DFT results

Au3Ge2 (P-1), (110) surface, 8.9 Å film
functional: DFT-HSE06
work function: 4.78 eV

AuNiSn₃(110) slab (No. 14), 9.2 Å thick film
functional: N12
work function: 3.79 eV

GaRhSe₃, Sn-for-Ga substitution in a sheet, substituted fraction x = 1/4
functional: DFT (LDA)
work function: 5.27 eV

AuBi, (001) film, approximately 12 Å thick, with Cu on the outermost Au sites
functional: DFT-r2SCAN
work function: 4.23 eV